crystal & symmetry & theory & remark & CBM effective mass [m0] \\
\hline
Y2SiC2N6 & C2/m & PBEsol & - & 1.01 \\
Mg2CrSO8 & No. 38 & PBEsol & doubtful & 2.65 \\
Sb2InGaS6 & No. 146 & PBEsol & - & 1.77 \\
RbCa2O6I & R-3 & TASK & - & 0.97 \\
MgHfSiO5 & No. 9 & r2SCAN+D3(BJ) & - & 0.58 \\
Ga2GeS & No. 122 & r2SCAN & - & 0.09 \\
Sr4MgCdP2As2 & Pm & HSE06 & - & 0.27 \\
CsKAuSb & No. 40 & PBEsol & - & 0.66 \\